Computed values

## sodium thioantimonate (Cmc2₁)
DFT (PBE) results
density: 2.75 g/cm^3
energy above the convex hull of competing phases: 5 meV/atom
cohesive energy (E_coh): 3.05 eV/atom

## KCrAs (P4/nmm)
r2SCAN meta-GGA results
density: 3.68 g/cm^3
cohesive energy (E_coh): 2.83 eV/atom
DOS at E_F: 0.39 per eV per atom

## CaMg4CdP4 (P-3m1)
r2SCAN meta-GGA results
density: 2.97 g/cm^3
energy above the convex hull of competing phases: 46 meV/atom
cohesive energy (E_coh): 3.19 eV/atom

## PtRhO3F (Pm)
r2SCAN meta-GGA results
density: 9.23 g/cm^3
energy above the convex hull of competing phases: 73 meV/atom
cohesive energy (E_coh): 4.34 eV/atom